PBE0 run on CsLiRbSb (space group P2₁/m, no. 11) (remark: doubtful: it includes the strain energy of another functional's geometry) finished: energy relative to the composition-weighted average of Cs₂LiSb and Rb₂LiSb in their Cmcm forms = -0.936 meV/atom
HSE06 run on Cs₃Li₂RbSb₂ (space group Pm, no. 6) (remark: doubtful: it includes the strain energy of another functional's geometry) finished: energy relative to the composition-weighted average of Cs₂LiSb and Rb₂LiSb in their Cmcm forms = 2.275 meV/atom